{"formula": "Nb", "case": "V_Nb-mediated Cu_Nb diffusion, path: the lowest for long-range travel", "xc": "DFT (PBEsol)", "remark": "this method makes the host too soft in shear; an unconfirmed saddle; this method missed its lab check", "biaxial strain sensitivity of the activation energy for migration, (110) plane, tension positive, signed minimum over orientations [meV/%]": -52, "highest slope of migration energy vs. tensile biaxial strain in the (110) plane among hop orientations [meV/%]": 29, "strain derivative of the migration barrier for uniaxial stress along [100] (tensile strain positive) [meV/%]": -7}